DFT results

tetragonal FeCo5Al4 (P4/mmm), (105) facet; r2SCAN meta-GGA; work function 4.79 eV
monoclinic CaScAlSiO6 (P2_1/c), (011) facet; r2SCAN meta-GGA; surface energy 1.10 J/m²
triclinic PbAuO2 (P-1); r2SCAN meta-GGA; density 10.45 g cm⁻³; ΔE vs. competing phases 51 meV per atom; cohesion energy 3.70 eV per atom
orthorhombic strontium thiogallate (SrGa2S4) (Cccm); r2SCAN+rVV10; formation energy from the elements -1.37 eV per atom
orthorhombic LiBa2Sn6 (Cmmm); r2SCAN meta-GGA; B_0 34 GPa
β-bismuth tetratitanate, (110) facet; r2SCAN meta-GGA; ionization potential 6.38 eV
cubic FeIr (Pm-3m); r2SCAN meta-GGA; magnetization M 0.00 Bohr magnetons per atom
orthorhombic RaNb8O14 (Pbam); AMSET without the carriers' screening of phonons (r2SCAN's bands fitted to HSE06's, with spin-orbit coupling); Fröhlich scattering fraction for holes in the impurity-free crystal at 600 K 88 %; best-to-worst-axis S²σ ratio at 600 K from AMSET, at the hole concentration that maximises the best-axis S²σ 2.9; maximum p-type power factor along the best axis at 600 K from AMSET 4.6 μW/(cm K²); p-type conductivity at p = 10¹⁹ cm⁻³ and 600 K (AMSET) 2 S/cm; hole mobility at p = 10¹⁹ cm⁻³ and 600 K (AMSET) 1 cm²/Vs
tetragonal PbGe2O6 (P4_2/mnm); HSE06 hybrid DFT; theoretical lowest direct bandgap 1.86 eV
tetragonal ordered Hf0.75Ti0.25O2 (I-42m), (100) facet; r2SCAN+rVV10; surface energy 1.83 J/m²
tetragonal AgZn2AlSe4 (I-4); HSE06 hybrid DFT; theoretical lowest direct bandgap 2.14 eV
cubic perovskite barium zirconate, (100) facet; r2SCAN+rVV10; surface energy 1.37 J/m²